When a Ga atom (bonded to 4 O; 3.43 Å from the defect) at an O vacancy holding one H (charge -1; as H on metal; the missing O was bonded to 2 In and 2 Zn; nearest metals In at 1.7 Å, Zn at 1.9 Å, In at 2.1 Å, Zn at 2.4 Å and Ga at 3.4 Å) in amorphous InGaZnO4 (cooled at 3 K/ps) is calculated with r2SCAN (remark: not checked against measurements; a learned potential made the glass; it may ionize in a larger cell; metals trap two of the electrons, and in HSE06 such forms are almost never as stable as charge +1; without the cell's charged background, about 0.2 eV higher per unit of positive charge; with the core hole its sign may differ), the initial-state Ga 1s binding-energy shift (relative to its element's mean in the defect-free film) is 0.14 eV and the initial-state Ga 1s binding-energy shift (relative to the same atom without the defect) is 0.23 eV.
When the reaction NH3 → NH2* + H* (dissociative adsorption) on adsorbate-free Ge(100) reconstructed p(2×2) with buckled dimers (cell cross-section 1.28 nm² parallel to the surface) is calculated with rev-vdW-DF2//r2SCAN+rVV10 (remark: not checked against measurements), the adsorption energy before reaction (negative if bound) is -1.00 eV, the reaction energy (from the separated reactants to the product) is -0.49 eV and the reaction energy (from the separated reactants to the product, at the best site found) is -0.68 eV.
When Pt<sub>C</sub> in carbon (C) [No. 227] (charge -2, spin 1, about C3v symmetry, nucleus: C with 3 C at 1.47 to 1.50 Å and 1 Pt at 1.89 Å, 1.89 Å from the atom with the most spin, mean of 3 alike) is calculated with DD-PBE0 on HSE06 geometries (remark: the ground state is unsure), the isotropic ¹³C hyperfine coupling a is 10.5 MHz, the axial ¹³C hyperfine coupling b (A∥ = a + 2b) is 13.3 MHz and the net spin on the atom (in its Voronoi cell) is 0.221 electrons.
When an O atom (bonded to O and 2 Hf of the surface) of adsorbed atomic O on bare monoclinic HfO2(001) (coverage 0.95 per nm²) is calculated with r2SCAN ΔSCF on r2SCAN+rVV10 geometries (remark: not checked against measurements; the surface is metastable, as it has a lower form), the initial-state part of the O 1s shift (relative to O bonded to 2 H in gaseous H2O) is 1.90 eV.
When the reaction Si-O + NH3 → Si-NH2 + H-O of one molecule with one Si-O bond in Hf<sub>2</sub>Si<sub>2</sub>O<sub>5</sub>N<sub>2</sub> glass (one typical bond, r = 1.65 Å, attacked Si with CN_O = 2 and CN_N = 2, leaving O with CN_Si = 1 and CN_Hf = 2, leaving-atom angles to the bond 85°/133°) is calculated with r2SCAN+rVV10 (remark: barely checked against measurements; a learned potential made the glass; other bonds change too; probably about 0.2 eV too low, to judge by coupled cluster on molecules; the search is unsure in glasses with a metal; the highest of 2 saddles; includes the molecule's move from another atom, where it may react more easily; a higher saddle may lie on the way), the activation barrier (from the molecule's lowest state beside the bond) is 2.04 eV.
We ran PBEsol ΔSCF on r2SCAN+rVV10 geometries on a C atom (in a molecule with no bond to the surface; bonded to H and 2 C; one of 5 alike) of intact adsorbed PhSH on Al<sub>2</sub>O<sub>3</sub> (amorphous, 7.2 surface OH per nm²) (coverage 0.90 × 10¹⁴ cm⁻²) (remark: not checked against measurements; one small patch, and a learned potential made the glass; the surface is metastable, as it has a lower form) and found that its core-level C 1s binding-energy shift (relative to C bonded to H and 2 C in gaseous PhSH, a mean over 5 such atoms) is -0.28 eV.
When the reaction Si-Si + HCl → Si-Cl + H-Si of one molecule with one Si-Si bond in amorphous Si<sub>40</sub>O<sub>70</sub> cell representing SiOₓ at x = 1.75 (mean of representative bonds, n = 3) is calculated with r2SCAN+rVV10 (remark: barely checked against measurements; the glass is a bond-switching model; probably about 0.2 eV too low, to judge by coupled cluster on molecules; many such bonds gave no path), the transition-state energy (relative to the free gas and the empty glass) is 1.46 eV and the activation barrier (from the molecule's lowest state beside the bond) is 1.73 eV.
We ran harmonic transition-state theory on optB88-vdW//rev-vdW-DF2 on the reaction Ru(Me-amd)2(CO)2* → Ru(CH3NC(CH3)NCH2)(Me-amd)(CO)2* + H* on Ru(0001) precovered with 12.6 Si per nm² (1.59 nm² cell, Me-amd: N,N'-dimethylacetamidinate) (remark: the same calculation in rev-vdW-DF2 missed its lab check on clean surfaces' barriers; the layer has a lower arrangement that the search missed; the surface itself rearranges; the search may have missed a lower arrangement of the layer) and found that its log10 of the reaction probability per collision from the gas (300 °C) is -2.3.
When Ge-doped ZnO (P63mc, 2.08% of Zn sites substituted, 8.8×10²⁰ cm⁻³) (non-SOC calculation, ordered array of charge-neutral dopants, undoped r2SCAN cell parameters, dopant point group 3m) is calculated with TASK on r2SCAN geometries (remark: not checked against measurements), the Fermi level above the conduction band edge (undoped host with as many electrons in rigid bands) is 1.400 eV and the density of states at the Fermi level (undoped host with as many electrons in rigid bands) is 2.5e+21 per eV per cm³.
When one Ar atom on free-standing graphene with a four-atom hole (one C and its three neighbours) is calculated with RPBE-D3(0) on r2SCAN+rVV10 geometries (remark: r2SCAN+rVV10 missed its lab check on the few such cases measured; assumes that the spin changes freely; partly strain, at r2SCAN+rVV10's lattice constant), the barrier to pass through the sheet from its physisorption well is 5.95 eV.
When oxygen interstitial close to the amorphous HfO<sub>2</sub>/amorphous In<sub>3</sub>GaZn<sub>2</sub>O<sub>8</sub> interface (host: amorphous HfO<sub>2</sub>, depth from interface 2: 0.8 Å, coordination at charge 0: 3 Hf + 1 Zn, at charge -2: 3 Hf + 1 Zn) is calculated with HSE06 (remark: one site in one model), the net spin moment (charge state -1) is 1 μB, the length of the O atom's shortest bond, to Zn (charge state -1) is 2.128 Å, the intrinsic atomic orbital (IAO) charge of the O atom (charge state -1) is -0.73 e and the largest Hirshfeld spin of one atom, on O (charge state -1) is 0.47 μB.
We ran HSE06 on r2SCAN geometries on an O atom (bonded to 2 In and 2 Zn; 2.62 Å from the defect) at interstitial H (charge -1; as H on metal; nearest metals Zn at 1.9 Å, In at 2.0 Å, Zn at 2.1 Å, Zn at 2.8 Å and In at 3.3 Å) in amorphous In-Zn mixed oxide with a molar In-to-Zn ratio of 2:1 (remark: such values missed their lab check; a learned potential made the glass; usually not the lowest form at this charge) and found that its quadrupole coupling C_Q of ¹⁷O is 2.64 MHz.
We ran HISS on the H<sub>i</sub>–Vac<sub>Si</sub> center in zinc blende Si<sub>0.5</sub>Ge<sub>0.5</sub> (chemically ordered alloy, total spin moment of 0 μ_B in the +1 charge state and 1 μ_B in the 0 charge state) (remark: the carrier changes its orbital on the way; from an extrapolated curve; such barriers missed their lab check, and real ones can be far lower) and found that its classical capture barrier from the configuration-coordinate curves (electron capture at charge +1) is 1.65 eV.
We ran rev-vdW-DF2 on the reaction SiH2Cl2* → SiHCl2* + H* on Si-terminated C54-TiSi2(111) precovered with 3.9 (Cp) per nm² (1.82 nm² of surface per periodic cell) (remark: this method missed its lab check on clean surfaces' barriers; the layer has a lower arrangement that the search missed; the barrier may be too high, as the path starts above the reactants' lowest state; the surface itself rearranges; the layer rearranges into a higher form than its reference, and a lower one may exist; the saddle is mainly another motion than the bond's breaking) and found that its activation barrier from the adsorbed reactant is 0.98 eV and its energy of the transition state relative to the gas-phase reactant is 0.63 eV.
When the band of the torsion of CH3 bonded to C (mixed with the skeletal bend at N bonded to two C and Hf; 2 modes per cell) at the reacting site after the step O-H* + Hf(NEt2)4 → O-Hf(NEt2)3* + HNEt2 on α-cristobalite SiO<sub>2</sub>(101) slab bearing 4.9 single silanols (≡Si-OH) per square nanometer of surface (cell covering 1.6 square nanometres) is calculated with r2SCAN+rVV10 (remark: the product may have lower forms; less sure, as it couples to atoms that were held), the share of the named motion in the band is 40 %.
We ran B3LYP-D4/C-PCM with no outer waters on the aqueous species Cr(NO<sub>3</sub>)(OH)(H<sub>2</sub>O)<sub>4</sub>⁺ (octahedral, quartet, ligand bound by 1 O; ligand, in any protonation state: nitrate) (remark: a structure keeps a stray imaginary mode) and found that its highest harmonic wavenumber is 3798 cm-1.